Computed values

- an O vacancy in amorphous Ga-Zn oxide (Ga:Zn = 2:1), 168-atom sample no. 7, Fermi level at the conduction band minimum, against ½O2: HISS (remark: a learned potential made the glass; not checked against measurements; corrected for the glass's own relaxation) formation energy at the most stable site (charge +2) 3.63 eV
- InGaZnO₄ (IGZO) (P2/m, No. 10), Ti on the Ga site, Ga and Zn ordered in rows, charge +1, atom: Zn with 5 O at 1.95 to 2.46 Å, 3.3 Å from the defect: r2SCAN ΔSCF (remark: such values missed their lab check, which had only other elements) core-level Zn 2p binding-energy shift (relative to the perfect crystal) 0.45 eV, initial-state part of the Zn 2p shift (relative to the perfect crystal) 0.48 eV, final-state (screening) part of the Zn 2p shift (relative to the perfect crystal) -0.03 eV
- alpha-alumina (R3̄c, No. 167), Mg on the Al site neighboring an interstitial H atom, charge 0, atom: Mg with 6 O at 1.87 to 2.22 Å and 1 H at 1.97 Å, part of the defect: r2SCAN ΔSCF (remark: such values missed their lab check, which had only other elements; the frozen core may make Mg's shifts 10 to 20% too large) core-level Mg 2p binding-energy shift (relative to Mg on Al's site at charge -1) 0.78 eV, initial-state part of the Mg 2p shift (relative to Mg on Al's site at charge -1) 0.79 eV, final-state (screening) part of the Mg 2p shift (relative to Mg on Al's site at charge -1) -0.01 eV
- bare (1̄11)-oriented monoclinic ZrO₂ surface, ordered monolayer of the carboxylic acid C13H26O2 (R-COOH → RCOO* + H*, R = dodecyl, H* on a surface anion), coverage 2.25 molecules nm⁻², 1 per surface cell: BEEF-vdW on rev-vdW-DF2 geometries (remark: not checked against measurements) reaction energy per molecule (from the uncoated surface and the gas, negative if favourable) -2.57 eV
- zinc-blende gallium arsenide (F4̄3m, No. 216), Re on the Ga site: DFT (r2SCAN) Bader charge of the Re atom (defect charge +1) 0.49 e, Bader charge of the Re atom (defect charge 0) 0.41 e
- a free-standing (100) film of 6 cation layers cut from polar orthorhombic (Pca21) Hf0.5Zr0.5O2, polar axis c, Hf and Zr in alternate planes, with 2 × (O replaced by 2 F) on each face per 26 Å² cell: r2SCAN+rVV10 (remark: not checked against measurements) mean bond length of F bound to 1 cation (at the polarization's positive face) 1.90 Å, mean Bader charge of F bound to 1 cation (at the polarization's positive face) -0.67 e, mean bond length of F bound to 2 cations (at the polarization's positive face) 2.09 Å, mean Bader charge of F bound to 2 cations (at the polarization's positive face) -0.73 e, mean bond length of O bound to 3 cations (at the polarization's positive face) 2.12 Å, mean Bader charge of O bound to 3 cations (at the polarization's positive face) -1.33 e
- AlZr₃ (Pm3̄m, No. 221): PBEsol + Boltzmann transport (remark: the same calculation in r2SCAN missed its lab check) phonon-limited resistivity at 295 K 31.0 μΩ cm, phonon-limited resistivity at 373 K 40.1 μΩ cm, phonon-limited resistivity at 673 K 76.1 μΩ cm
- zinc-blende InAs (F-43m), P on In's site, charge +2, no free-carrier scattering, 1e20 defects/cm³: HSE06 (partly with r2SCAN force constants) + T-matrix and Boltzmann transport (remark: the same calculation in r2SCAN missed its lab check on dopants that give free carriers; the defect's scattering is probably a little low) lattice thermal conductivity at 200 K 26.4 W/(m K), lattice thermal conductivity at 400 K 14.0 W/(m K), lattice thermal conductivity at 600 K 9.22 W/(m K)
- unsupported 6-cation-layer HfO₂ (001) slab cleaved from the monoclinic P21/c phase, 2 HF adsorbed on each surface per 26 Å² cell: r2SCAN+rVV10 (remark: not checked against measurements; sensitive to the arrangement of H) mean bond length in cation layer 1 (counted from the face with the higher vacuum level) 2.103 Å, mean bond length in cation layer 2 (counted from the face with the higher vacuum level) 2.126 Å, mean bond length in cation layer 3 (counted from the face with the higher vacuum level) 2.125 Å, mean bond length in cation layer 4 (counted from the face with the higher vacuum level) 2.125 Å, mean bond length in cation layer 5 (counted from the face with the higher vacuum level) 2.126 Å, mean bond length in cation layer 6 (counted from the face with the higher vacuum level) 2.102 Å
- bare Mo(110), reaction AcOH → C2H3O* + O* + H* (in which further bonds part too; AcOH = acetic acid), 1.12 nm² cell, gas at 10 Pa: transition-state theory on rev-vdW-DF2//r2SCAN+rVV10 (remark: this method missed its lab check on sticking probabilities; other bonds change too; the adsorbed molecule has a nearly broken bond) log10 of the net rate per site in s⁻¹, ignoring competing reactions (150 °C) 4.5, log10 of the net rate per site in s⁻¹, ignoring competing reactions (250 °C) 4.5, log10 of the net rate per site in s⁻¹, ignoring competing reactions (350 °C) 4.4, log10 of the net rate per site in s⁻¹, ignoring competing reactions (450 °C) 4.4
- electron-impact cracking of MoCl(CO) gas to MoCl⁺ + CO + 2e⁻: CCSD(T)//ωB97X-D3(BJ) (remark: not checked against measurements) thermochemical threshold energy at 0 K 9.55 eV
- 4H-SiC (P63mc), P on C's site next to a vacancy of C, 4H polytype, charge +2, spin 1/2, on the quasi-cubic site of C and the quasi-cubic site of C, about C1 symmetry, nucleus: P with 4 Si at 2.16 to 2.21 Å, part of the defect, 3.56 Å from the atom with the most spin: hybrid DFT (HSE06) (remark: the isotropic part lacks core polarization) isotropic ³¹P hyperfine coupling a -2.07 MHz, axial ³¹P hyperfine coupling b (A∥ = a + 2b) 4.06 MHz